r2SCAN+rVV10 run on C7H8Cl3N4ORe [P-1] finished: m_e* (5° from [101]) = 8.0 m0, electron effective mass at 29° from the a axis = 9.9 m0, m_e* at 14° from the (010) plane normal = 30 m0